Calculated properties

According to r²SCAN0, CaF2 (Fm-3m) has a calculated E_gap of 10.67 eV. In the lab, it shows a band gap of 12.0 eV (approximate value).